Calculated properties

At the PET-OMAD-S (machine-learned potential) level, Be2SnGeP4 (No. 82) shows a polycrystalline shear modulus in the Voigt-Reuss-Hill approximation of 50.02 GPa, a Hill-averaged Young's modulus of 124.1 GPa, a second-order elastic constant C11 of 127.1 GPa, a second-order elastic constant C12 of 55.78 GPa, a second-order elastic constant C13 of 55.67 GPa and a second-order elastic constant C33 of 128.6 GPa.

At the PBEsol level, Pb3GeO8 (No. 148) shows a polycrystalline shear modulus in the Voigt-Reuss-Hill approximation of 69.23 GPa, a Hill-averaged Young's modulus of 182.6 GPa, a largest normal-mode wavenumber at the simulation cell's Brillouin-zone center of 622.5 cm^-1, a Poisson's ratio (Voigt–Reuss–Hill average) of 0.319, a polycrystalline longitudinal sound velocity of 5.191 km/s and an aggregate shear-wave velocity VS of 2.678 km/s.

According to EAM (force field), Fe2CoPd2Ni (No. 99) has a polycrystalline shear modulus in the Voigt-Reuss-Hill approximation of 55.02 GPa, a Hill-averaged Young's modulus of 148.9 GPa, a second-order elastic constant C11 of 246.3 GPa, a second-order elastic constant C12 of 105.3 GPa, a second-order elastic constant C13 of 156.7 GPa and a second-order elastic constant C33 of 193.2 GPa.

According to PBEsol, BaAl2TiO6 (R-3) has a polycrystalline shear modulus in the Voigt-Reuss-Hill approximation of 55.92 GPa, a Hill-averaged Young's modulus of 144.8 GPa, a second-order elastic constant C11 of 278.9 GPa, a second-order elastic constant C12 of 80.31 GPa and a second-order elastic constant C13 of 39.06 GPa.

At the PET-MAD-S 1.6 (machine-learned potential) level, ScZnAsO (No. 129) shows a polycrystalline shear modulus in the Voigt-Reuss-Hill approximation of 22.01 GPa, a Hill-averaged Young's modulus of 60.73 GPa, a second-order elastic constant C11 of 184.8 GPa, a second-order elastic constant C12 of 48.70 GPa, a second-order elastic constant C13 of 44.34 GPa and a second-order elastic constant C33 of 125.8 GPa.

At the PET-OMat-S (machine-learned potential) level, L12 PtCo3 shows a polycrystalline shear modulus in the Voigt-Reuss-Hill approximation of 100.5 GPa, a Hill-averaged Young's modulus of 234.8 GPa, a second-order elastic constant C11 of 200.0 GPa, a second-order elastic constant C12 of 77.04 GPa, a second-order elastic constant C44 of 139.6 GPa and a Poisson's ratio (Voigt–Reuss–Hill average) of 0.169.

At the PET-MAD-S 1.6 (machine-learned potential) level, Cs4AuHCl2 (No. 10) shows a polycrystalline shear modulus in the Voigt-Reuss-Hill approximation of 6.52 GPa, a Hill-averaged Young's modulus of 16.47 GPa, a Poisson's ratio (Voigt–Reuss–Hill average) of 0.262, a polycrystalline longitudinal sound velocity of 2.253 km/s, an aggregate shear-wave velocity VS of 1.279 km/s and a Debye characteristic temperature from elastic data of 122.1 K.

At the rVV10 level, ZrPtS3Se (No. 8) shows a polycrystalline shear modulus in the Voigt-Reuss-Hill approximation of 20.01 GPa, a Hill-averaged Young's modulus of 51.06 GPa and a Poisson's ratio (Voigt–Reuss–Hill average) of 0.276.

At the MACE-MPA-0+D3(BJ) (machine-learned potential) level, In3Ga2P2Sb3 (No. 160) shows a polycrystalline shear modulus in the Voigt-Reuss-Hill approximation of 17.98 GPa, a Hill-averaged Young's modulus of 48.31 GPa, a second-order elastic constant C11 of 77.47 GPa, a second-order elastic constant C12 of 35.90 GPa, a second-order elastic constant C13 of 34.57 GPa and a second-order elastic constant C33 of 100.2 GPa.

According to PET-OMat-S (machine-learned potential), MoTa3Nb2C3 (P3m1) has a polycrystalline shear modulus in the Voigt-Reuss-Hill approximation of 103.6 GPa, a Hill-averaged Young's modulus of 270.6 GPa, a second-order elastic constant C11 of 414.7 GPa, a second-order elastic constant C12 of 126.6 GPa, a second-order elastic constant C13 of 144.3 GPa and a second-order elastic constant C33 of 425.1 GPa.

At the MACE-MPA-0 (machine-learned potential) level, Y2ZnIn (No. 123) shows a polycrystalline shear modulus in the Voigt-Reuss-Hill approximation of 28.44 GPa, a Hill-averaged Young's modulus of 73.37 GPa, a second-order elastic constant C11 of 82.48 GPa, a second-order elastic constant C12 of 42.93 GPa, a second-order elastic constant C13 of 48.87 GPa and a second-order elastic constant C33 of 77.32 GPa.

At the PET-OMAD-S (machine-learned potential) level, Ca3CdF8 (No. 221) shows a polycrystalline shear modulus in the Voigt-Reuss-Hill approximation of 37.93 GPa, a Hill-averaged Young's modulus of 100.1 GPa, a largest normal-mode wavenumber at the simulation cell's Brillouin-zone center of 390.4 cm^-1, an enthalpy of mixing ΔH_mix from the Fm-3m end members CaF2 and CdF2 of 0.975 meV/atom, a Poisson's ratio (Voigt–Reuss–Hill average) of 0.320 and a polycrystalline longitudinal sound velocity of 5.963 km/s.

At the r2SCAN level, M-type LuTaO4 (C2/c) shows a polycrystalline shear modulus in the Voigt-Reuss-Hill approximation of 79.70 GPa, a Hill-averaged Young's modulus of 207.3 GPa, a Poisson's ratio (Voigt–Reuss–Hill average) of 0.300, a polycrystalline longitudinal sound velocity of 5.353 km/s and an aggregate shear-wave velocity VS of 2.859 km/s.

According to PET-OMat-S (machine-learned potential), ScHfSn (No. 129) has a polycrystalline shear modulus in the Voigt-Reuss-Hill approximation of 33.18 GPa, a Hill-averaged Young's modulus of 87.08 GPa, a second-order elastic constant C11 of 95.70 GPa, a second-order elastic constant C12 of 69.28 GPa, a second-order elastic constant C13 of 52.24 GPa and a second-order elastic constant C33 of 166.5 GPa.

At the PBEsol level, magnesium germanium diphosphide (MgGeP2) (No. 122) shows a polycrystalline shear modulus in the Voigt-Reuss-Hill approximation of 30.29 GPa, a Hill-averaged Young's modulus of 79.23 GPa, a second-order elastic constant C11 of 106.0 GPa, a second-order elastic constant C12 of 51.07 GPa and a second-order elastic constant C13 of 57.68 GPa.

According to PET-OMAD-S (machine-learned potential), In4PAs2Sb (No. 115) has a polycrystalline shear modulus in the Voigt-Reuss-Hill approximation of 23.15 GPa, a Hill-averaged Young's modulus of 60.48 GPa, a second-order elastic constant C11 of 87.32 GPa, a second-order elastic constant C12 of 25.78 GPa, a second-order elastic constant C13 of 42.96 GPa and a second-order elastic constant C33 of 70.80 GPa.